First-principles data

## natrochalcite (Cu2NaH3S2O10)
r2SCAN results
E above hull: 0.0 meV/atom
cohesive energy per atom: 4.12 eV/atom
mass per unit volume: 3.52 g/cm3
observed: density 3.49 g/cm³ (natrochalcite)

## YCaNaH6 (#174)
HSE06 results
calculated band gap Eg: 4.2 eV

## GaIn4CoY (#123)
r2SCAN results
absorption cross section per unit volume of a small sphere in water from 400 to 700 nm: 11 μm²/μm³
absorption cross section per unit volume of a small sphere in water from 700 to 1350 nm: 4.6 μm²/μm³

## Cr3B2 (#127)
r2SCAN results
μ0M: 0.088 T
degree of spin polarisation at the Fermi energy: -5 %

## BaSrNiIr (R3m)
r2SCAN+rVV10 results
nickel electric field gradient (Vzz): -5.87 ×10²¹ V/m²
Ni quadrupolar asymmetry parameter ηQ: 0.00
magnitude of the Ni quadrupole coupling constant: 23.0 MHz
highest NQR transition frequency for Ni: 11.5 MHz

## Cs6Po2O (#164)
r2SCAN results
r2SCAN band gap without spin-orbit coupling: 1.95 eV

## PdRhMo2 (#123)
r2SCAN results
wavelength of the reflectance dip: 400 nm
R at the reflectance dip: 63 %

## Ba4SrZn (P4/mmm)
r2SCAN results
mass per unit volume: 3.63 g/cm3

## strontium manganate(VI) (#14)
r2SCAN+U results
Pugh ratio (K/G): 2.16
longitudinal wave speed cL: 4.93 km/s
transverse sound velocity: 2.64 km/s
average sound velocity: 2.95 km/s
Debye temperature θD: 362 K
κL,min: 0.97 W m⁻¹ K⁻¹

## CuZnRhO4 (Imma)
r2SCAN+U results
magnitude of the Zn quadrupole coupling constant: 1.54 MHz
highest NQR transition frequency for Zn: 0.436 MHz
rhodium electric field gradient (Vzz): 8.16 ×10²¹ V/m²
Rh quadrupolar asymmetry parameter ηQ: 0.93

## Ra4US6 (R-3c)
r2SCAN+rVV10 results
μ0M: 0.067 T

## In4Sb3As (P-43m)
r2SCAN+rVV10 results
volume per atom: 33 Å3/atom

## ZnNiHf (#189)
r2SCAN results
interband contribution to ε2 at 0.5 eV: 79
interband contribution to ε2 at 0.75 eV: 50
interband contribution to ε2 at 1 eV: 28
interband contribution to ε2 at 1.25 eV: 20
interband contribution to ε2 at 1.5 eV: 17
interband contribution to ε2 at 2 eV: 27

## Sc4GeN3 (#194)
HSE06 results
calculated band gap Eg: 0.0 eV

## CoScGe (#189)
r2SCAN results
Sc 3d projected DOS at the Fermi level (states/eV per Sc atom): 0.25
Co 3d projected DOS at the Fermi level (states/eV per Co atom): 0.28
Ge 4s projected DOS at the Fermi level (states/eV per Ge atom): 0.008
Ge 4p projected DOS at the Fermi level (states/eV per Ge atom): 0.21

## AuIrSc2 (#123)
r2SCAN results
volume per atom: 18 Å3/atom

## GaRuY2 (#123)
r2SCAN results
single-crystal elastic constant C11: 161 GPa
single-crystal elastic constant C12: 59.5 GPa
single-crystal elastic constant C13: 64.8 GPa
single-crystal elastic constant C33: 113 GPa
single-crystal elastic constant C44: 48.0 GPa
single-crystal elastic constant C66: 49.0 GPa

## CaLa2YCo (P4/mmm)
r2SCAN results
reflectivity (450 nm): 56 %
reflectivity (550 nm): 54 %
reflectivity (633 nm): 53 %
reflectivity (650 nm): 54 %

## Na2CdSi2S6 (Cc)
r2SCAN results
mh* (∥ b): 2.0 mₑ
valence-band hole effective mass at an angle of 5° to c: 2.4 mₑ
hole mass 5° off the bc-plane normal: 4.1 mₑ

## HfRb2Br2Cl4 (#139)
r2SCAN+rVV10 results
hole eff. mass (ab plane): 2.5 mₑ
hole mass parallel to the c-axis: 0.97 mₑ

## InNa2CsBr6 (#146)
r2SCAN+rVV10 results
E above hull: 67 meV/atom
cohesive energy per atom: 2.96 eV/atom
mass per unit volume: 3.94 g/cm3

## lutetium orthothiophosphate (#14)
r2SCAN+rVV10 results
mh* (∥ b): 1.1 mₑ
valence-band hole effective mass at an angle of 16° to c: 1.2 mₑ
hole mass 16° off the bc-plane normal: 7.5 mₑ

## C4N4S4Cl2 (Pbca)
r2SCAN+rVV10 shifted to the HSE06 gap results
refractive index for 589 nm light polarised parallel to the a-axis: 3.64
b-axis refractive index at 589 nm: 4.57
nc(589 nm): 3.06

## Cs2NbF7 (C2/c)
r2SCAN+SOC results
valence-band spin-splitting energy: 0.00 meV
k-linear spin-splitting coefficient of the valence band: 0.00 eV Å
conduction-band spin splitting Δc: 0.00 meV
conduction-band spin-splitting coefficient α: 0.00 eV Å